W$_2$C (tungsten hemicarbide) [P$\bar{3}$1m], substitutional Sn impurity at the C site (Sn$_{C}$), lowest of the nonequivalent sites, elemental-reference or zero-vacancy-energy bounds for the rich limits, equilibrium with other compounds disregarded | RPBE on r2SCAN geometries (remark: not checked against measurements) | heat of solution of bulk tin at the W-rich limit 7.28 eV | heat of solution of bulk tin at the C-rich limit 7.38 eV
amorphous Ga-Zn mixed oxide with a molar Ga-to-Zn ratio of 1:1, O atom (bonded to 2 Ga and 2 Zn; to 2 Ga and 1 Zn without the defect; 3.46 Å from the defect) at an O vacancy holding one H (charge -1; as H on metal; the missing O was bonded to 2 Ga and 1 Zn; nearest metals Zn at 1.7 Å, Ga at 1.7 Å, Ga at 2.1 Å, Zn at 3.4 Å and Ga at 3.5 Å) | r2SCAN (remark: not checked against measurements; a learned potential made the glass; metals trap two of the electrons; without the cell's charged background, about 0.2 eV higher per unit of positive charge; with the core hole its sign may differ) | initial-state ΔBE(O 1s) vs. the O mean in the defect-free film 0.27 eV | initial-state O 1s core-level shift (CLS) from the same atom's binding energy in the pristine structure -0.02 eV
2H-MoTe2 (P63/mmc) with Ti on 4.17% of the Mo sites (5.4×10²⁰ cm⁻³), bulk layered crystal, periodic array of neutral dopants, at the undoped r2SCAN+rVV10 lattice, site symmetry mm2, no spin-orbit coupling | LAK on r2SCAN+rVV10 geometries (remark: not checked against measurements; another form is close in energy, and other methods may prefer it) | shift on doping of the fourth-lowest level into which the valence band edge splits (minority spin) 0.323 eV | spectral weight of the fourth-lowest level into which the valence band edge splits (minority spin) 43 %
TaSi$_2$ (tantalum disilicide) [P6$_2$22], free-standing [10$\bar{1}$0] nanowire (d = 0.58 nm), 15-atom Ta$_5$Si$_{10}$ repeat unit, axial transport at 300 K | PBEsol + non-self-consistent spin-orbit coupling on rescaled r2SCAN geometries (remark: not checked against measurements; partly reconstructed from the ideal cut) | G$_{ball}$ 1.75 G₀ | G$_{ballistic}$/A 0.521 ×10¹⁵ S/m² | ballistic G/A as a fraction of the bulk value 1.45 | (σ/τ)/(σ/τ)_bulk at equal constant τ 1.73
Al diffusion along the coincidence interface between Mo (110) and the (0001) face of β-Si$_3$N$_4$, 15:2 supercell match, relative rotation 19.5°, with the strain (3.6% and 1.5%) applied to Si$_3$N$_4$ | r2SCAN (remark: this method missed its lab check; an idealized interface) | activation enthalpy of diffusion in the [$\bar{1}$11] direction, including any defect formation enthalpy 3.71 eV | activation enthalpy of diffusion in the [1$\bar{1}$2] direction, including any defect formation enthalpy 3.61 eV | minimum activation energy over directions, referenced to bulk diffusion -0.84 eV | segregation-corrected activation energy difference, Q$_{gb}$ + E$_{seg}$ − Q$_{bulk}$ (easiest direction) -1.14 eV
transition state in the aqueous oxidation of the Si-Sb bond of SiH2(OH)-SbH2 (a cluster model of antimony-doped silicon) by ClO⁻, 3 further explicit waters, etchant at 1 mol/L, one-step oxidation; at this point: Si-O forms, Sb-O forms, Si-Sb breaks and O-Cl breaks | B3LYP-D4/C-PCM | Si–Sb_LG distance (LG: leaving group) 2.635 angstrom | magnitude of the imaginary vibrational frequency 130 1/cm | r(Si–O, forming) 2.142 angstrom | forming bond–leaving group bond angle 79 degrees
hexagonal lanthanum(III) oxide [P$\bar{3}$m1], vacancy–Si complex (V$_{O}$–Si$_{La}$), charge +3, on the O site with 6 La at 2.73 Å and the O site with 4 La at 2.37 to 2.45 Å, atom: Si with 4 O at 1.66 to 1.68 Å, part of the defect | r2SCAN | Si Bader charge q (ground state) 3.15 e
bare Rh(111) substrate, ordered monolayer of the carboxylic acid C12H24O2 (R-COOH → RCOO* + ½ H2, R = undecyl) | r2SCAN+rVV10 on rev-vdW-DF2 geometries (remark: not checked against measurements; a small difference, which magnifies errors) | reaction energy per additional molecule as coverage goes from 4.02 to 4.60 nm⁻² (negative if favourable) -1.8 eV | reaction energy per additional molecule as coverage goes from 4.60 to 5.36 nm⁻² (negative if favourable) -1.5 eV
reconstructed amorphous Si$_3$N$_4$ containing F and NH, after uptake of 3.4 HF per nm², 1.16 nm² slab cell | r2SCAN+rVV10 (remark: a rebuilt layer, which a real surface needn't reach; from a provisional projection; one patch of a glass that a learned potential made) | bond-averaged ICOHP before surface treatment for the retained back bonds to nitrogen of a raised surface silicon atom binding 1 added F -8.24 eV | mean ICOHP per surviving Si–N back bond on the modified surface (lifted surface Si bonded to 1 of the added F atoms) -8.49 eV
hydrolytic Si–N scission mediated by aqueous NH$_3$ in a Si(NHSiH$_3$)F$_2$-NHSiH$_3$ cluster representing silicon nitride, 3 additional explicit water molecules, 1 M etchant, associative mechanism | ωB97M-V/C-PCM//B3LYP-D4 (remark: this method missed its lab check; in ωB97M-V/SMD it lies below a neighboring minimum, so is no barrier from that side) | ΔG(TS3, H transfer) vs. separated reactants at 25 °C 14.4 kJ/mol | G(TS4) − G(separated reactants) for Si-N cleavage at 25 °C 24.2 kJ/mol
COOH adsorbed on Mo(110) precovered with 2.3 acac per nm², 1.75 nm² cell, acac: acetylacetonate | optB88-vdW//rev-vdW-DF2 (remark: the same calculation in rev-vdW-DF2 missed its lab check on clean surfaces; the layer has a lower arrangement that the search missed) | E$_f$ [H$_2$O(g)/CH$_4$(g)/H$_2$(g) reference] 0.93 eV
4H-carborundum, vacancy–B complex (V$_{Si}$–B$_{C}$), on a hexagonal C lattice site and a quasi-cubic Si lattice site, total spin moment 1 μB in the -2 charge state and 0 μB in the -3 charge state | HSE06 (remark: the same atoms are lower as another defect) | mass-weighted structural difference ΔQ = (Σ m$_i$ ΔR_i²)^½ between charge states -2 and -3 0.70 amu^½ Å | largest single-atom relaxation between charge states -2 and -3 0.07 angstrom
AuAl$_2$ (gold dialuminide) [Fm$\bar{3}$m], substitutional Pt impurity at the Al site (Pt$_{Al}$) | RPBE on r2SCAN geometries (remark: not checked against measurements) | dissolution energy of Pt with elemental bulk Pt and Al as reference states 0.31 eV
Ir(CH$_2$CHCH$_2$)(CH$_2$CCH$_2$) adsorbed on Si-terminated IrSi(011) (axes b < a < c) carrying 15.3 preadsorbed Si per nm², slab cell with a surface area of 1.57 nm² | r2SCAN+rVV10//rev-vdW-DF2 (remark: the same calculation in rev-vdW-DF2 missed its lab check on clean surfaces; the surface itself rearranges; the layer is metastable; it binds differently on the clean surface) | ΔΔE_ads vs. clean surface (positive = weaker binding) -0.54 eV
the gas-phase reaction MoH2Cp2 + C6H5OH → MoH2(OC6H5)Cp + CpH, second reactant: a molecular model of a phenolic hydroxyl; surface modeled: an oxidised carbon mask, or a resist | ωB97X-D3(BJ) | activation entropy at 298 K and 1 bar relative to the separated reactants on the singlet surface -181.0 J/(mol K) | ZPE correction to the singlet barrier height measured from the isolated reactants -9.5 kJ/mol
amorphous In-Ga mixed oxide with a molar In-to-Ga ratio of 3:1, O atom (bonded to 3 In; 1.79 Å from the defect) at interstitial H (charge -1; as a hydroxyl; nearest metals In at 2.5 Å, In at 2.6 Å, In at 2.8 Å, In at 3.0 Å and In at 3.3 Å) | r2SCAN (remark: not checked against measurements; a learned potential made the glass; it may ionize in a larger cell; metals trap two of the electrons, and in HSE06 such forms are almost never as stable as charge +1; without the cell's charged background, about 0.2 eV higher per unit of positive charge; with the core hole its sign may differ) | initial-state ΔBE(O 1s) vs. the O mean in the defect-free film -0.14 eV | initial-state O 1s core-level shift (CLS) from the same atom's binding energy in the pristine structure 0.34 eV